Calculated properties

formula  symmetry  system  functional  remark  result  lab value
Tl2TiO3  Cmc2_1, No. 36  -  HSEsol  -  ΔE_f -1.88 eV/atom  -
TlMgI3(001)  Pnma, No. 62  -  DFT-r2SCAN  -  surface energy γ 0.10 J/m2  -
Pb3Zr2TiO12(010)  P2/c, No. 13  -  band alignment in G0W0 (on r2SCAN's bands)  about 0.9 eV less on a face of like energy  E_vac − E_VBM at the G0W0 level 8.37 eV; electron affinity χ of the lowest-energy surface from G_0W_0 6.52 eV  -
Li4Cu2AsP  Pmn21  -  an optimally tuned hybrid (PBE-based, with a spin-orbit correction)  -  theoretical E_g,dir − E_g,fund (OT hybrid functional) 0.42 eV  -
W2As3TeSe3  P312, No. 149  H_{i} defect  r2SCAN+rVV10, against HSE06's band edges  -  depth of the donor charge transition level from the CBM 0.51 eV; acceptor level position above E_v 0.36 eV; ionization energy of the deepest defect level, measured from the nearer band edge 0.36 eV; ΔE_form(H_i, q = +1) at the VBM 0.97 eV  -
Al4Si3O12  C2/c  -  DFT-r2SCAN  -  net magnetic moment μ 0.00 Bohr magnetons per atom  -
CoNiSi2(011)  P2_1/m, No. 11  spin-unpolarized  DFT-r2SCAN  -  surface energy γ 1.91 J/m2  -
SrCa2O3  C2/m, No. 12  -  DFT-HSE06  -  theoretical smallest valence-to-conduction band separation at the same k-point 5.34 eV; bandgap calculated with spin–orbit coupling (SOC) 5.06 eV  -
Pd7Se2  P21/c  -  DFT-r2SCAN  -  net magnetic moment μ 0.00 Bohr magnetons per atom  -
ordered W0.6Mo0.4O3  P2_1/m, No. 11  -  r2SCAN+rVV10  -  bulk modulus K 71 GPa  -
Ba4Ti7TaAs8O4  Pmmm, No. 47  -  DFT-r2SCAN  -  surface energy γ of the lowest-energy face in its most stable termination 0.69 J/m2  -
HfTi2TaC3N(01-18)  R3m, No. 160  -  DFT-r2SCAN  on the second side of (01−18), with the saddle 0.20 eV below the gas  kinetic barrier to dissociative adsorption of NH3 gas with the r2SCAN meta-GGA 0.00 eV  -
Mg3Ni3Al2  P4/mmm, No. 123  -  DFT-r2SCAN  -  r2SCAN full-QHA average linear CTE at 300 K 18.8 ppm/K; degree of cancellation of the positive thermal expansivity contribution by negative-γ phonon modes at T = 300 K (r2SCAN meta-GGA) 0.00 %  -
SrCuGe  P6_3/mmc, No. 194  -  DFT-r2SCAN  -  bulk modulus K 59 GPa  -
K3CuS2  I4_132, No. 214  -  DFT-r2SCAN  -  crystallographic density D_x 2.21 g/cm³; ΔE vs. competing phases 81 meV atom⁻¹; atomization energy per atom 3.07 eV/atom  -
HP1-SiS2  -  -  DFT-r2SCAN  -  crystallographic density D_x 2.09 g/cm³; ΔE vs. competing phases 5 meV atom⁻¹; atomization energy per atom 4.28 eV/atom  SiS2 (Ibam): density = 2020 kg/m³ (298 K), cohesive energy = 4.21 eV per atom (heats of formation)
LaMgSiO4F  C2/c, No. 15  -  DFT-r2SCAN  -  crystallographic density D_x 4.68 g/cm³; atomization energy per atom 6.33 eV/atom  -
CsCu3O2  P-3m1, No. 164  -  DFT-r2SCAN  -  net magnetic moment μ 0.00 Bohr magnetons per atom  -
Mn3Co2Te(010)  Cmcm, No. 63  -  DFT-r2SCAN  -  surface energy γ 0.40 J/m2  -
vaterite LuBO3  C2/c, No. 15  Li_{i} defect  r2SCAN, against HSE06's band edges  -  depth of the donor charge transition level from the CBM 0.89 eV; acceptor level position above E_v 6.68 eV; ionization energy of the deepest defect level, measured from the nearer band edge 0.89 eV  -
CuPF6  R-3, No. 148  -  DFT-r2SCAN  -  crystallographic density D_x 3.71 g/cm³; atomization energy per atom 3.93 eV/atom  -
Ra2InSb2F  P42/mcm  -  DFT-HSE06  -  theoretical band gap 1.45 eV  -
HfTe6  C2/m, No. 12  -  r2SCAN+D4  -  bulk modulus K 21 GPa  -
I-Cu2WSe4  -  -  r2SCAN+rVV10  -  crystallographic density D_x 6.33 g/cm³; ΔE vs. competing phases 6 meV atom⁻¹; atomization energy per atom 4.29 eV/atom  -